Task: estimate the PBE result for stannite-type Ag2ZnSnS4 (remark: without LO-TO splitting).
Answer: top optical phonon 315 cm⁻¹

Task: estimate the PET-MAD-S 1.6 (machine-learned potential) result for Cu6SnPb (space group Pmm2) (remark: without LO-TO splitting).
Answer: top optical phonon 208 cm⁻¹